Computed values

## MgHgSe2 (Cm), (010) surface, 6.4 Å film
DFT (LDA) results
conduction band minimum below the vacuum level: 4.22 eV

## MgAgInSe3 (Cm), (010) surface, 8.5 Å film
HSE12s results
conduction band minimum below the vacuum level: 3.98 eV

## orthorhombic SrMgZn2F8 (Cmmm), (010) slab, 3.5 Å film
DFT-HSE06 results
conduction band minimum below the vacuum level: 2.59 eV

## monoclinic ordered HfS1.5Se0.5 (P21/m), 2D sheet, 2 layers
rVV10 results
conduction band minimum below the vacuum level: 5.23 eV

## monoclinic Bi2Sb4Se4Te5 (Cm), 2D sheet, 2 layers
r2SCAN+D3(BJ) results
remark: doubtful
conduction band minimum below the vacuum level: 4.47 eV

## monoclinic Cu2CdIn2Se5 (Cm), (010) slab, 6.2 Å film
HSE12 results
conduction band minimum below the vacuum level: 4.58 eV

## monoclinic Ca2BiF (P21/c), (110) slab, 10.6 Å film
DFT-HSE06 results
conduction band minimum below the vacuum level: 2.90 eV

## RbScHgBr6 (P312), (11-20) surface, 10.6 Å film
DFT-PBEsol results
conduction band minimum below the vacuum level: 4.79 eV

## monoclinic InGa2AlSe6 (C2/c), (001) slab, 6.5 Å film
DFT-HSE06 results
conduction band minimum below the vacuum level: 4.11 eV

## rhombohedral Al2B2P3Sb (R3m), (11-20) slab, 9.1 Å film
HLE17 results
conduction band minimum below the vacuum level: 5.16 eV

## MgCu2SiSSe3 (Cm), (010) surface, 7.9 Å film
HSE12 results
conduction band minimum below the vacuum level: 3.51 eV

## tetragonal EuFCl (P4/nmm), (100) slab, 6.0 Å film
DFT-HSE06 results
conduction band minimum below the vacuum level: 1.41 eV

## Y2Ge3N4O3 (P-421m), (100) surface, 3.9 Å film
r2SCAN+D3(BJ) results
conduction band minimum below the vacuum level: 2.79 eV

## monoclinic SrSnS2 (P21/m), (100) slab, 4.2 Å film
DFT-HSE06 results
conduction band minimum below the vacuum level: 2.13 eV

## trigonal Mg2CdHgSe4 (P3m1), (11-20) slab, 6.4 Å film
DFT-HSE06 results
conduction band minimum below the vacuum level: 3.66 eV

## rhombohedral Tl2O (thallium(I) oxide) (R-3m), 2D sheet, 4 layers
rev-vdW-DF2 results
conduction band minimum below the vacuum level: 4.04 eV